Calculated properties

KAsBrF3 in P-1, triclinic by r²SCAN => energy of formation -2.21 eV/atom
TiYO3F in C2/m, monoclinic by r²SCAN => mean Bader basin volume (Y) 12.9 Å³, mean Bader basin volume (Ti) 7.0 Å³, mean Bader basin volume (O) 14.9 Å³, mean Bader basin volume (F) 16.6 Å³
InCo4Ti5 in P4/mmm, tetragonal by r²SCAN => states at the Fermi level 0.56 per eV per atom
Sr2YPaN4 in P2/m by r²SCAN + SOC => valence spin splitting 0.00 meV, valence spin splitting coefficient α 0.00 eV Å, conduction spin splitting 0.00 meV, conduction spin splitting coefficient α 0.00 eV Å
AuCa2GeSi2 in Fmmm, orthorhombic by r²SCAN => states at the Fermi level per eV per atom of its element (Ca 3d) 0.14, states at the Fermi level per eV per atom of its element (Au 5d) 0.021, states at the Fermi level per eV per atom of its element (Ge 4s) 0.001, states at the Fermi level per eV per atom of its element (Ge 4p) 0.077, states at the Fermi level per eV per atom of its element (Si 3p) 0.11
AuRb4I2Br in P2/m, monoclinic by r²SCAN+rVV10 shifted to the HSE06 gap => onset of direct absorption at 1 per μm 3.94 eV, calculated onset above band gap 0.01 eV, onset of direct absorption at 10 per μm 4.12 eV, direct absorption at 589 nm 0.00 per μm, efficiency of an ideal solar cell 0.5 μm thick by direct absorption 0.1 %
AuNb2C in R3m, rhombohedral by r²SCAN => unscreened plasma energy of free electrons 4.82 eV, least unscreened plasma energy over polarisations 4.44 eV, lowest plasmon 16.53 eV, plasmonic quality −ε1/ε2 at 633 nm 0.01, sunlight absorbed by an opaque piece 43 %, daylight through a 10 nm film 25 %
VNpI6 in P-31m, trigonal by r²SCAN+U+rVV10 => field gradient Vzz (V) 0.57 ×10²¹ V/m², field gradient's asymmetry (V) 0.01, quadrupole coupling size (V) 0.721 MHz, highest NQR line (V) 0.155 MHz, field gradient Vzz (I) -23.2 ×10²¹ V/m², field gradient's asymmetry (I) 0.50
BiGa4Pd15 in P4/mmm, tetragonal by r²SCAN => states at the Fermi level 0.66 per eV per atom
AlNi2Si2 in P-3m1, trigonal by r²SCAN => nearest neighbours (Ni–Si) 2.25 Å, nearest neighbours (Ni–Al) 2.42 Å
Pt2RuSc3 in P-3m1, trigonal by r²SCAN => interband ε2 (3 eV) 10, interband ε2 (5 eV) 12
Rh2Ni3Co in C2/m, monoclinic by r²SCAN => net moment 1.02 μB/atom
α-LaSc3B4O12 by r²SCAN => electrons per atom (filled shells, B 2p) 1.0, band centre from the valence band top (filled shells, B 2p) -4.41 eV, electrons per atom (filled shells, O 2p) 4.9, band centre from the valence band top (filled shells, O 2p) -2.72 eV
PtPdTc6 in P-6m2, hexagonal by r²SCAN => calculated band gap 0.00 eV
MnCdNa2Br6 in R3, rhombohedral by r²SCAN+U+rVV10 => mean electron mass 0.42 m_e
Al6Ru5Ni in Immm, orthorhombic by r²SCAN => absorption of a small sphere in water (400 to 700 nm) 21 μm²/μm³, absorption of a small sphere in water (700 to 1350 nm) 9.5 μm²/μm³
C7H14AgF3O3S4Si in P2_1, monoclinic by r²SCAN+rVV10 => gap slope with pressure -46.3 meV/GPa, calculated gap slope with log volume 0.51 eV, calculated least direct gap slope with log volume 0.74 eV, hydrostatic bulk modulus 10.9 GPa
BaAg2Te2 in Pnma by r²SCAN+rVV10 => mean Bader charge (Ag) 0.08 e, mean Bader charge (Ba) 1.41 e, mean Bader charge (Te) -0.78 e
SnPuCuS3 in P2_1/m, monoclinic by r²SCAN => site moments (Pu) 4.74 μB
ZnAu2Mg3Sc2 in P-4m2, tetragonal by r²SCAN => elastic constant (C11) 149 GPa, elastic constant (C12) 26.0 GPa, elastic constant (C13) 69.1 GPa, elastic constant (C33) 98.1 GPa, elastic constant (C44) 65.2 GPa, elastic constant (C66) 20.1 GPa
CaIr2Si2 in I4/mmm by r²SCAN => reflectance (450 nm) 40 %, reflectance (550 nm) 44 %, reflectance (633 nm) 48 %, reflectance (650 nm) 49 %
Pt2La in P6/mmm, hexagonal by r²SCAN => electrons per atom (filled shells, La 5d) 1.9, band centre from the Fermi level (filled shells, La 5d) -3.43 eV, electrons per atom (filled shells, La 4f) 0.2, band centre from the Fermi level (filled shells, La 4f) -2.62 eV, electrons per atom (filled shells, Pt 5d) 9.0, band centre from the Fermi level (filled shells, Pt 5d) -3.48 eV
KBe4(BO3)3 in P2/c by r²SCAN => elastic constant (C46) 25.0 GPa
Co3NiP4 in Pm by r²SCAN => largest spin moment within a sphere 0.35 μB